First-principles data

Within MEAM (force field), Mn2Fe5Co (#160) is found to have a volume per atom of 12 Å³ per atom.